First-principles data

Q: What does hybrid DFT (HSE06) give for a defect pair of F replacing N and a Ga vacancy in wurtzite GaN [P6₃mc] (charge +1, spin 1, about Cs symmetry, nucleus: Ga with 4 N at 1.92 to 1.95 Å, 1.92 Å from the atom with the most spin, mean of 2 alike) (remark: the ground state is unsure; the isotropic part lacks core polarization)?
A: The smallest-magnitude principal value of the ⁶⁹Ga hyperfine tensor is -51.4 MHz, the ⁶⁹Ga principal hyperfine coupling constant (second largest in magnitude) is -52.2 MHz and the principal value of A(⁶⁹Ga) with the greatest magnitude is -53.1 MHz.